DFT results

## near-interfacial O_i defect in an a-Al2O3/a-InGaZn4O7 stack, 0.1 Å from interface 1 in a-Al2O3, bonded to 2 O for q = +2 and to 2 Al + 3 Zn for q = -2
HISS results
remark: one site in one model; a metastable level in HSE06; includes a wider rearrangement of the stack; the defect moves or rebonds away from this site; not converged with the cell's size; the same calculation in HSE06 missed its lab check
(-1/-2) charge transition level above the VBM of amorphous InGaZn4O7: 1.46 eV

## N on O's site with added H near the interface of amorphous HfO2 on amorphous InGaZn4O7, 2.7 Å into the amorphous InGaZn4O7 from interface 1
HSE06 results
remark: one site in one model; a metastable level; the glass itself may hold the carrier; the passivant doesn't stay bonded at the defect; includes a wider rearrangement of the stack; an unsure charge correction; its depth differs with its charge; this method missed its lab check
(+5/+4) charge transition level above the VBM of amorphous InGaZn4O7: 2.18 eV